Within optB88-vdW, Cs2Ca2Cl3Br3 (Pmm2) is found to have an average electron effective mass of 0.36 m_e.
ordered In0.25Ga0.75P (R3m, no. 160) (+1.5% equibiaxial strain in (0001)) was studied in PBEsol, where its unit cell dimension a equals 3.978 Å, its length of lattice vector c equals 38.28 Å, its density equals 4.254 g/cc, its average nearest-neighbor distance equals 2.378 Å, its minimum first-shell coordination distance d_min of Ga equals 2.346 Å and its longest Ga bond length in the first coordination shell equals 2.411 Å.